reaction Al(N(CH3)2)(C2H5)* → Al(N(CH3)2)* + C2H5* on Al/Sc-terminated Al3Sc(111) by rev-vdW-DF2 (remark: this method puts whole depositions too far uphill) -> reaction energy for separately adsorbed reactants and products 0.58 eV
(2×1)-reconstructed Si(100) surface with each dimer atom capped by a single F, etch step F2(g) → F (on a further Si) + F (on the site's neighbour Si), with the surface's As-Si and Si-Si parted (the first reaction of F2 near the Si-Si back bond of (*Si)2(*SiF)SiF; doped with As; As in place of a subsurface Si, two bonds from the site), lateral cell size: 1.18 nm² by rev-vdW-DF2//r2SCAN+rVV10 (remark: not checked against measurements; a state is metallic, and so sensitive to the k-mesh; for very heavy doping, and the dopant's effect is uncertain by about 0.1 eV) -> E(product) − E(separated reactants) -7.06 eV
decomposition of surface-bound H₂ to 2 surface-bound hydrogen atoms on Ir(111) already carrying 6.8 I per nm², periodic surface cell of 1.03 square nanometres by rev-vdW-DF2 (remark: not checked against measurements; an adsorbed state may be short-lived) -> reaction energy for separately adsorbed reactants and products 0.02 eV
AlN(0001) with 3 OH + 1 H₂O per four top-layer Al atoms, one on each, etch step *Al + *OH + HF(g) + H2O(g) → *Al-F + H2O(g) + H2O(g) (HF turning OH into H2O, with H2O as the proton's relay), lateral cell size: 1.00 nm² by r2SCAN+rVV10 (remark: not checked against measurements; other bonds change too; the polar slab has an unscreened field; the surface is metastable, as it has a lower form) -> reaction energy from separated reactants to separated products -0.42 eV, ΔE (separated reactants → adsorbed products) -1.84 eV, E(both gaseous products desorbed) − E(both adsorbed) 1.42 eV
pristine W(110), reaction SiMe2Cl2 → SiC2H6* + Cl* + Cl* (in which further bonds part too; SiMe2Cl2 = dichlorodimethylsilane), 1.13 nm² periodic slab model by optB88-vdW//r2SCAN+rVV10 (remark: not checked against measurements; other bonds change too) -> reaction energy before product desorption, relative to the separated reactants, with the surface annealed -2.98 eV
non-crystalline Al₂O₃ with 7.2 surface OH groups per square nanometer, reaction O-H* + WF6 → O-WF5* + HF at a full inhibitor layer of bis(dimethylamino)dimethylsilane (bound by SiMe2(NMe2)2 + H* → SiC4H12N* + C2H7N; 1.8 per nm²), 1.11 nm² periodic slab model by r2SCAN+rVV10 (remark: not checked against measurements; one patch of a glass that a learned potential made; the slab has a lower form) -> ΔE_rxn (separated reactants → adsorbed products) -0.82 eV, reaction energy from the separated reactants to the separated products -1.07 eV
N₂* → 2 N* on NH-precovered Rh(111) (4.0 NH/nm²), periodic surface cell of 1.01 square nanometres by r2SCAN+rVV10//rev-vdW-DF2 (remark: not checked against measurements; the slab's lower magnetic state isn't used) -> reaction energy for separately adsorbed reactants and products -0.30 eV
the reaction HCO* → CO* + H* on Al/Ir-terminated IrAl(110) by RPBE//rev-vdW-DF2 (remark: not checked against measurements) -> reaction energy for separately adsorbed reactants and products -1.27 eV
splitting of molecularly adsorbed H₂ into 2 H adatoms on Hf/N-terminated HfN(100) by RPBE//rev-vdW-DF2 (remark: not checked against measurements; the program warned about an electronic state) -> reaction energy for separately adsorbed reactants and products -0.76 eV
CH₃C(CH₃)NCCH* → CH₃C(CH₂)NCCH* + H* on Co/Si-terminated CoSi(100) by r2SCAN+rVV10//rev-vdW-DF2 (remark: not checked against measurements; the slab's lower magnetic state isn't used) -> reaction energy for separately adsorbed reactants and products -0.10 eV
bare TiN(100), reaction [CH3O]* + Ru(EtCp)2 → EtCp* + [CH3O]Ru(EtCp) (Ru(EtCp)2 = bis(ethylcyclopentadienyl)ruthenium) at a full inhibitor layer of trimethoxy(propyl)silane (bound by Si(nPr)(OMe)3 → SiC5H13O2* + CH3O*; 1.7 per nm²), less one molecule per cell,, 1.78 nm² cell by optB88-vdW//r2SCAN+rVV10 (remark: not checked against measurements) -> reaction energy from the separated reactants to the separated products 2.18 eV
bare Ru(0001), reaction [C6H17N2Si]* + Ru(cymene)(chd) → [C6H17N2Si]Ru(cymene)* + chd (Ru(cymene)(chd) = (1,3-cyclohexadiene)(p-cymene)ruthenium) at a full inhibitor layer of bis(dimethylamino)dimethylsilane (bound by SiMe2(NMe2)2 → SiC6H17N2* + ½ H2; 1.9 per nm²), 1.57 nm² cell by optB88-vdW//r2SCAN+rVV10 (remark: not checked against measurements) -> reaction energy from the separated reactants to the separated products 2.37 eV
Si₀.₅Ge₀.₅(100)-(2×1), with one Cl on each dimer atom, etch step (*Si)GeCl3 + *Si-Cl → *Si-*Si + GeCl4(g), where the two that stay were already bonded before the step (GeCl4 leaving, with a neighbour's Cl; once the site has reacted with 2 Cl2), initial first coordination shell of one Ge: Cl at 2.17, 2.17, 2.17 Å and Si at 2.52 Å, in-plane cell area 1.22 nm² by RPBE//r2SCAN+rVV10 (remark: r2SCAN+rVV10 missed its lab check on desorption; includes the strain of a crowded layer; one random arrangement of the alloy) -> net reaction energy after product desorption -1.84 eV, energy change on desorption of the gaseous product -0.22 eV
organosilicate glass (SiCOH) with one methyl group to each Si (modelled as Si22C22O33H66), reaction Si-CH3 + HCl → Si-Cl + CH4 of one molecule with one Si-CH3 bond, at one 1.84 Å bond picked as typical, with the attacked Si bonded to 3 O and 1 C, and the leaving C to 3 H and 1 Si at angles of 111°, 111° and 111° to the bond by r2SCAN+rVV10 (remark: this method missed its lab check on reaction energies; the glass is a bond-switching model) -> reaction energy ΔE (from the isolated molecule and bare glass, byproduct released as gas, negative if favorable) -1.10 eV
reaction Mo(CH2CHCH2)Cp(CO)* → Mo(CH2CHCH2)(CO)* + (Cp)* on Mo(111) by optB88-vdW//rev-vdW-DF2 (remark: this method puts whole depositions too far uphill) -> reaction energy for separately adsorbed reactants and products -0.51 eV
C2_ads → 2 C_ads on NiAl(110) (Al/Ni-term.) by RPBE//rev-vdW-DF2 (remark: not checked against measurements) -> reaction energy for separately adsorbed reactants and products 0.38 eV
CCCCC(a) → CCCC(a) + C(a), NbSi₂(101̄2), Si termination by rev-vdW-DF2 (remark: not checked against measurements) -> reaction energy for separately adsorbed reactants and products -0.47 eV
clean C54-TiSi₂(001), reaction C4H10O3P* → C4H10O2P* + O* at a full inhibitor layer of butylphosphonic acid (bound by BuPO3H2 → PC4H10O3* + H*; 3.8 per nm²), 1.57 nm² periodic slab model by r2SCAN+rVV10 (remark: this method missed its lab check on layers' densities and losses; the products may lie far above their lowest places; the slab has a lower form) -> reaction energy with products adsorbed 0.39 eV
reaction SiCH3* → CH3* + Si* on Si-terminated PtSi(011) (axes b < a < c) by r2SCAN+rVV10//rev-vdW-DF2 (remark: not checked against measurements) -> reaction energy for separately adsorbed reactants and products -0.52 eV
SiH₃CH₃_ads → SiH₂CH₃_ads + H_ads on silicon-terminated NiSi₂(111) by RPBE//rev-vdW-DF2 (remark: not checked against measurements) -> reaction energy for separately adsorbed reactants and products -0.61 eV
non-crystalline TiO₂ with 4.1 surface OH groups per square nanometer, reaction O-H* + MoOF4 → O-MoOF3* + HF, 1.46 nm² periodic slab model by r2SCAN+rVV10 (remark: not checked against measurements; one patch of a glass that a learned potential made) -> ΔE_rxn (separated reactants → adsorbed products) -0.99 eV, reaction energy from the separated reactants to the separated products -0.41 eV, reaction energy from the separated reactants to the separated products, with the surface annealed -0.54 eV, gaseous product desorption energy 0.58 eV
the reaction CH3CHCH3* → CH3CCH3* + H* on Al-terminated Al3Ti(110) by optB88-vdW//rev-vdW-DF2 (remark: not checked against measurements) -> reaction energy for separately adsorbed reactants and products 0.44 eV
the reaction cyclo[CCHCHCHCH]* → cyclo[CCCHCHCH]* + H* on Si-terminated CoSi2(111) by rev-vdW-DF2 (remark: not checked against measurements) -> reaction energy for separately adsorbed reactants and products 0.09 eV
amorphous Si₃N₄ surface with 4.3 NH₂ nm⁻² and 4.3 NH nm⁻², reaction N-[C3H7Cl2Si]* + HfCl4 → N-HfCl3* + [C3H7Cl2Si]Cl at a full inhibitor layer of trichloro(propyl)silane (bound by Si(nPr)Cl3 + H* → SiC3H7Cl2* + HCl; 2.6 per nm²), less one molecule per cell,, 1.16 nm² periodic slab model by HSE06-D3(BJ)//r2SCAN+rVV10 (remark: not checked against measurements; its edge-sharing tetrahedra may be unusually reactive; one patch of a glass that a learned potential made; the slab has a lower form) -> ΔE_rxn (separated reactants → adsorbed products) -0.50 eV, reaction energy from the separated reactants to the separated products 0.37 eV
surface step Al(CH₃)₂Cl* + RuF₅* → Al(CH₃)₂ClF* + RuF₄* on the aluminum-terminated (100) face of RuAl by rev-vdW-DF2 (remark: this method puts whole depositions too far uphill) -> reaction energy for separately adsorbed reactants and products -2.05 eV
non-crystalline HfO₂ with 6.7 surface OH groups per square nanometer, reaction [C6H13S]* + Hf(NMe2)4 → NMe2* + [C6H13S]Hf(NMe2)3 (Hf(NMe2)4 = tetrakis(dimethylamido)hafnium) at a full inhibitor layer of hexanethiol (bound by HexSH + OH* → C6H13S* + H2O; 4.2 per nm²), 1.19 nm² periodic slab model by rev-vdW-DF2//r2SCAN+rVV10 (remark: not checked against measurements; in the adsorbed product the ligand only bridges to the surface; one patch of a glass that a learned potential made) -> ΔE_rxn (separated reactants → adsorbed products) 1.55 eV
hydroxylated wurtzite ZnO(0001), with 5.6 bridging OH per nm², etch step *Zn + *OH + HBr(g) → *Zn-Br + H2O(g) (HBr turning OH into H2O), lateral cell size: 1.08 nm² by HSE06-D3(BJ)//r2SCAN+rVV10 (remark: not checked against measurements; the polar slab has an unscreened field) -> reaction energy from separated reactants to separated products -1.46 eV, ΔE_rxn (separated reactants → separated products, best site found) -1.66 eV, ΔE (separated reactants → adsorbed products) -2.55 eV
fivefold-coordinated site on the α-AlF₃ (011̄2) surface, ligand transfer F* + GeCl4 → Cl* + GeFCl3, which hands Cl to a top Al atom (originally bonded to 5 F), in-plane supercell area: 1.92 nm2 by ωB97M-V//r2SCAN+rVV10 (remark: not checked against measurements; the ligand ends on another atom) -> reaction energy from the separated reactants to the separated products 0.41 eV, energy change on desorption of the gaseous product 0.79 eV
reaction CH3CH* → CH2CH* + H* on Si-terminated ZrSi2(021) (axes c < a < b) by r2SCAN+rVV10//rev-vdW-DF2 (remark: not checked against measurements) -> reaction energy for separately adsorbed reactants and products -0.44 eV
reaction CoCp2* → Co(cyclo[CCHCHCHCH])(Cp)* + H* on Co(0001) by r2SCAN+rVV10//rev-vdW-DF2 (remark: this method puts whole depositions too far uphill; its magnetic state may differ from rev-vdW-DF2's) -> reaction energy for separately adsorbed reactants and products -1.80 eV
dissociation of adsorbed cyclo[CH(SiI₂)CHCHCHCH] into adsorbed Cp and adsorbed SiI₂ on Ru/Si-terminated CsCl-type RuSi(110) by r2SCAN+rVV10//rev-vdW-DF2 (remark: not checked against measurements) -> reaction energy for separately adsorbed reactants and products 0.69 eV
H abstraction from adsorbed cyclo[C(CHCH₃)CHCHCHCH] giving adsorbed cyclo[C(CHCH₂)CHCHCHCH] and adsorbed H on Ni-terminated δ-Ni₂Si(100) (b < a < c setting) by optB88-vdW//rev-vdW-DF2 (remark: not checked against measurements) -> reaction energy for separately adsorbed reactants and products 0.19 eV